Calculated properties

According to TASK on r2SCAN geometries, the F-43m phase of AlAs with Te-for-As substitution at 6.25% of the As positions (doping level 1.4×10²¹ cm⁻³) (periodic array of neutral dopants, at the undoped r2SCAN lattice, no spin-orbit coupling) (remark: not checked against measurements) has an electron Fermi energy referenced to the conduction band edge of 0.506 eV. According to LAK on r2SCAN geometries, Cl-substituted rutile GeO2 (P42/mnm) ([Cl] = 7.5×10²⁰ cm⁻³, 1.04% of O sites) (periodic array of neutral dopants, at the undoped r2SCAN lattice, no spin-orbit coupling) (remark: not checked against measurements) has an EF relative to the CB edge (undoped host, equal number of excess electrons, jellium countercharge) of 0.874 eV. According to r²SCAN, cubic BN (F-43m) doped with Ge on 1.56% of the B sites (1.3×10²¹ cm⁻³) (periodic array of neutral dopants, at the undoped r2SCAN lattice, no spin-orbit coupling) (remark: not checked against measurements) has an EF − EC (rigid-band approximation, undoped host at the same electron concentration) of 0.480 eV and a N(EF) of the undoped host with rigid bands filled to the same electron concentration of 4.4e+21 per eV per cm³. According to r²SCAN, hexagonal ZnO (P63mc) in which I substitutes for 1.39% of the O (dopant concentration 5.9×10²⁰ cm⁻³) (periodic array of neutral dopants, at the undoped r2SCAN lattice, no spin-orbit coupling) (remark: not checked against measurements) has an EF relative to the CB edge (undoped host, equal number of excess electrons, jellium countercharge) of 0.872 eV. According to r²SCAN, CdTe (space group F-43m) doped with 2.3×10²⁰ cm⁻³ In occupying 1.56% of the Cd sublattice (periodic array of neutral dopants, at the undoped r2SCAN+rVV10 lattice, no spin-orbit coupling) (remark: not checked against measurements) has an EF relative to the CB edge (undoped host, equal number of excess electrons, jellium countercharge) of 0.779 eV. At the TASK on r2SCAN geometries level, GaSb (space group F-43m) doped with 2.7×10²⁰ cm⁻³ Ge occupying 1.56% of the Ga sublattice (periodic array of neutral dopants, at the undoped r2SCAN+rVV10 lattice, no spin-orbit coupling) (remark: not checked against measurements) shows an EF − EC (rigid-band approximation, undoped host at the same electron concentration) of 0.431 eV and a N(EF) of the undoped host with rigid bands filled to the same electron concentration of 2e+21 per eV per cm³. At the TASK on r2SCAN geometries level, cubic SrTiO3 (Pm-3m) with La on 12.5% of the Sr sites (2.1×10²¹ cm⁻³) (periodic array of neutral dopants, at the undoped r2SCAN lattice, no spin-orbit coupling) (remark: not checked against measurements; forms that distort the whole host were lower) shows an electron Fermi energy referenced to the conduction band edge of 0.201 eV. At the LAK on r2SCAN geometries level, heavily As-doped diamond (Fd-3m, doping concentration 2.8 × 10²¹ cm⁻³, 1.56% of C lattice sites) (periodic array of neutral dopants, at the undoped r2SCAN lattice, no spin-orbit coupling) (remark: not checked against measurements) shows an EF relative to the CB edge (undoped host, equal number of excess electrons, jellium countercharge) of 0.411 eV. According to TASK on r2SCAN geometries, hexagonal wurtzite CdS (P6₃mc) containing 2.8×10²⁰ Ga per cm³ on Cd sites, 1.39% of them (periodic array of neutral dopants, at the undoped r2SCAN+rVV10 lattice, no spin-orbit coupling) (remark: not checked against measurements) has an EF − EC (rigid-band approximation, undoped host at the same electron concentration) of 0.571 eV and a N(EF) of the undoped host with rigid bands filled to the same electron concentration of 8.9e+20 per eV per cm³. According to LAK on r2SCAN geometries, Zn2SnO4 (P4122) with Sb on 3.12% of the Zn sites (7.7×10²⁰ cm⁻³) (periodic array of neutral dopants, site beside 4 O, at the undoped r2SCAN lattice, site symmetry 2, no spin-orbit coupling) (remark: not checked against measurements; the Fermi level is uncertain) has an electron Fermi energy referenced to the conduction band edge of 0.735 eV. According to TASK on r2SCAN geometries, α-Ga2O3 (R-3c) with Zr on 1.56% of the Ga sites (6.5×10²⁰ cm⁻³) (periodic array of neutral dopants, at the undoped r2SCAN lattice, no spin-orbit coupling) (remark: not checked against measurements) has an EF relative to the CB edge (undoped host, equal number of excess electrons, jellium countercharge) of 0.825 eV. At the LAK on r2SCAN geometries level, hexagonal InN (P63mc) in which C substitutes for 2.78% of the In (dopant concentration 8.9×10²⁰ cm⁻³) (periodic array of neutral dopants, at the undoped r2SCAN lattice, site symmetry m, no spin-orbit coupling) (remark: not checked against measurements) shows an EF − EC (rigid-band approximation, undoped host at the same electron concentration) of 1.516 eV and a N(EF) of the undoped host with rigid bands filled to the same electron concentration of 1.6e+21 per eV per cm³.